Calculated properties

RPBE predicts that a Ta adatom on Pt(111) (not reacted with the substrate) (remark: the same calculation in r2SCAN+rVV10 missed its lab check) has a binding energy against the free atom (positive if bound) of 7.46 eV. rev-vdW-DF2 predicts that an isolated Mn adatom on the bare InP(110) surface (not reacted with the substrate) (remark: the same calculation in r2SCAN+rVV10 missed its lab check; the intact adatom is only metastable) has a binding energy against the free atom (positive if bound) of 2.37 eV.